Simulation summary

With scalar-relativistic r²SCAN, we obtain for the Si + Bi system (two neutral atoms in free space) (lowest electronic state found, spin-unrestricted) an expectation value of S² (1.2 Å apart) of 0.76, an expectation value of S² (1.3 Å apart) of 0.76, an expectation value of S² (1.4 Å apart) of 0.76, an expectation value of S² (1.5 Å apart) of 0.76, an expectation value of S² (1.6 Å apart) of 0.76 and an expectation value of S² (1.8 Å apart) of 0.76.
With r²SCAN+rVV10, we obtain for the band of the scissor of CH2 bonded to C and Si (one mode per cell) at the reacting site after the step O-H* + Si(nPr)(OMe)3 → O-Si(nPr)(OMe)2* + MeOH on amorphous SiO₂ surface with 4.1 OH groups per nm² (1.5 nm² cell) (remark: such values missed their lab check in r2SCAN+rVV10; one small patch, and a learned potential made the glass; the product may have lower forms) a harmonic wavenumber of 1431 cm-1 and a harmonic wavenumber with D in place of H of 1055 cm-1.
With transition-state theory on r²SCAN+rVV10, we obtain for MoO2Cl2 adsorbed on a full inhibitor layer of trimethoxy(phenyl)silane (bound by SiPh(OMe)3 → SiC8H11O2* + CH3O*; 1.1 per nm²), less one molecule per cell, on clean TiN(100) (1.78 nm² cell, gas at 10 Pa) (remark: not checked against measurements; with estimated vibrations) a log10 of the equilibrium fractional coverage by the intact molecule, ignoring reactions (400 °C) of 0.0.
Calculations on In–P bond oxidation in In(OH)₂(H₂O)-PH₂ (InP model cluster) by aqueous HO₂⁻ (3 further explicit waters, etchant at 1 mol/L, multistep oxidation) with ωB97M-V/SMD//B3LYP-D4 (remark: this method missed its lab check; the change with temperature is unreliable; B3LYP-D4 and ωB97M-V disagree, so the saddle may be misplaced; probably too high, as this functional overestimates saddles with a long O-O bond; the metal has fewer neighbors than in many solids, so may react far more easily than its film; the metal may hold too few waters; ωB97M-V's barriers on metals are below measured ones) yield a Gibbs energy barrier at 80 °C (largest rise from the reactants or any minimum reached first) of 113.2 kJ/mol and a log10 of the Eyring rate per bond in s⁻¹ (80 °C, 1 mol/L of etchant) of -3.9.
Calculations on wurtzite Al0.75Sc0.25N with Ga on 33.3% of the cation sites (stress-free, one quasi-random Al20Ga16Sc12N48 cell, lowest unconstrained path found for polarization reversal in 48 formula units) with r²SCAN+rVV10 (remark: not checked against measurements) yield a switching barrier of 84.4 meV per formula unit.
With r²SCAN ΔSCF on r²SCAN+rVV10 geometries, we obtain for a Cl atom (bonded to W, and to 2 Ru of the surface; one of 2 alike) of intact adsorbed WCl5 on bare Ru(0001) slab (coverage 0.99 per nm²) (remark: its lab check passed, but had no case like this; at best metastable, as a reacted form is lower) a core-level Cl 2p3/2 binding energy (from the Fermi level, calibrated to one measured line) of 198.92 eV.
Calculations on PhSH adsorbed on bare W(110) (coverage 0.88 per nm², intact) with vdW-DF2 (remark: the same calculation in r2SCAN+rVV10 missed its lab check; at best metastable, as a reacted form is lower in r2SCAN+rVV10) yield an adsorption energy (negative if bound) of -1.01 eV.
Calculations on a single Ru atom adsorbed on clean RuAl(110) (unreacted with the surface) with RPBE (remark: the same calculation in r2SCAN+rVV10 missed its lab check) yield a binding energy against the free atom (positive if bound) of 4.56 eV.
With r²SCAN+rVV10, we obtain for Ba-doped monoclinic ZrO₂ (P21/c) with Ba on 6.25% of cation sites and charge-compensating vacancies on 3.12% of O sites (clamped to the polar phase's (001) plane at -2% biaxial strain, in its own lowest orientation, one quasi-random Zr30Ba2O62 cell) a monoclinic angle of 97.1 degrees, a volume per cation site of 34.40 Å³ and a mean in-plane stress (positive if tensile) of -8.1 GPa.
With HSE06 (relaxed in HSE06), we obtain for self-trapped holes (a peroxide at charge +2) in amorphous In-Ga-Zn oxide (In:Ga:Zn = 4:1:1) (mean over sites at the top of the valence band, Fermi level at the conduction band minimum, against the perfect film) (remark: a learned potential made the glass; not checked against measurements, and a related check on crystals missed) a formation energy (charge +2) of 2.56 eV and a formation energy (charge +1) of 1.66 eV.
With HISS, we obtain for V_O–2F complex near the interface of a-HfO₂ on a-In₂O₃ (5.4 Å into the amorphous HfO2 from interface 1) (remark: one site in one model; shallow levels aren't counted) a stable charge across the gap of amorphous In2O3 of 0.00 e.
Calculations on a complex of F substituting for O and a H interstitial defect in beta-Ga₂O₃ [C2/m] (charge 0, at a 3-fold site of O, C1 symmetry, local vibrational mode: the 3rd highest of 3, a bend or wag of H across its bonds to Ga and Ga) with RPBE at r²SCAN's lattice yield a harmonic wavenumber of 988 cm-1.